DFT results

| Formula | Symmetry | Case | Functional | Result |
|---|---|---|---|---|
| tetragonal Br5 Cs1 Sn2 | I4/mcm | H interstitial | r2SCAN+rVV10, against HSE06's band edges | defect's donor level, below the conduction-band bottom 1.19 eV; defect's acceptor level, above the valence-band top 1.91 eV; defect's deepest level, from the nearer band edge 1.19 eV |
| trigonal Ga1 Li1 Se2 | P3m1 | - | r2SCAN+rVV10 | formation energy -0.90 eV per atom |
| tetragonal Pd1 Re2 Ta5(113) surface | P4/mmm | - | DFT (r2SCAN) | surface energy 2.92 J/m² |
| trigonal Cs1 N12 Ta6 Zr3 | P31m | non-spin-polarized | DFT (r2SCAN) | volume 14.8 Å³ per atom |